Calculated properties

formula & space group & case & method & remark & specific surface energy [J/m^2] \\
\hline
As$_{2}$LaZn(100) slab & P4/nmm & 4.1 Å thick layer & HSE06 & doubtful: it includes the strain energy of another functional's geometry & 0.70 \\
NaBa2RuO6 & Fm-3m & (110) surface, 8.7 Å film & PBEsol & - & 0.67 \\